The (112̄0) surface plane of brizziite (sodium antimonate) (10.7 Å thick film) was studied in r2SCAN meta-GGA, where its surface formation energy equals 1.2 J m⁻². Within DFT (PBE), the (001) surface of Ru2Al3 (space group I4/mmm) (21.4 Å film) (remark: doubtful: it includes the strain energy of another functional's geometry) is found to have a surface formation energy of 1.3 J m⁻².